First-principles data

DFT-r2SCAN predicts that Ti₃GaH in #221 has a formation enthalpy of -0.45 eV per atom.

DFT-r2SCAN gives Ta₁₁Ru₄ in #136 a formation enthalpy of -0.29 eV per atom.

DFT-HSE06 gives AgCuGa₂Al₈S₁₆ in #119 a formation enthalpy of -1.04 eV per atom.

r²SCAN+rVV10 gives Bi₂In₃S₇ in #36 a formation enthalpy of -0.52 eV per atom.

r²SCAN+U predicts that BaSr7Mn2Ti6O24 in Amm2 has a formation enthalpy of -3.22 eV per atom.

r²SCAN+rVV10 gives Ca4Bi3 in I-43d a formation enthalpy of -1.03 eV per atom.

r²SCAN+U predicts that CaMn₈O₁₆ in #7 has a formation enthalpy of -2.02 eV per atom.

DFT-r2SCAN gives Ra₂ErO₃Cl in #129 a formation enthalpy of -3.21 eV per atom.

DFT-r2SCAN predicts that orthorhombic Sb2Se3 in Pnma has a formation enthalpy of -0.29 eV per atom. Measurements on Sb2Se3 (Pnma) find a formation enthalpy of -128.7 kJ/mol, or -0.2668 eV/atom (298.15 K, weighted average of two determinations, calorimetry).

DFT-r2SCAN gives Pa₁₅NbN₁₆ in #229 (spin polarization neglected) a formation enthalpy of -1.74 eV per atom.

DFT-r2SCAN gives TaRu₂ in #164 a formation enthalpy of -0.20 eV per atom.

DFT-r2SCAN predicts that Nd₃Cu₂Ga₃ in #63 has a formation enthalpy of -0.55 eV per atom.

DFT-r2SCAN gives Ga₈O₅(BO₄)(BO₃)₃ in #8 a formation enthalpy of -2.23 eV per atom.

r²SCAN+rVV10 gives Ca₁₆Mg₇TiBi₁₆ in #1 a formation enthalpy of -0.87 eV per atom.

DFT-HSE06 predicts that Ba₃W₂O₉ in #167 has a formation enthalpy of -2.70 eV per atom.

PBE0 gives Sr₂₄Ca₇PbO₃₂ in #160 a formation enthalpy of -2.76 eV per atom.

r²SCAN+rVV10 gives HgBe₂Te₃ in #9 a formation enthalpy of -0.34 eV per atom.

r²SCAN+rVV10 predicts that BiScS₃ in #161 has a formation enthalpy of -1.30 eV per atom.

DFT-r2SCAN gives CoRh₄ in #166 a formation enthalpy of 0.03 eV per atom.

DFT-HSE06 gives Ba₃SeO₆ in #148 a formation enthalpy of -2.06 eV per atom.

r²SCAN+rVV10 predicts that In₄GeAs₂S in #82 has a formation enthalpy of -0.33 eV per atom.

DFT-r2SCAN predicts that PrMg₂Au₄ in #139 has a formation enthalpy of -0.74 eV per atom.

DFT-r2SCAN gives MgTi₂O₂(PO₄)₂ in #14 a formation enthalpy of -2.93 eV per atom.

B3LYP gives Cu₇PtP₈N₁₆ in #82 a formation enthalpy of -0.06 eV per atom.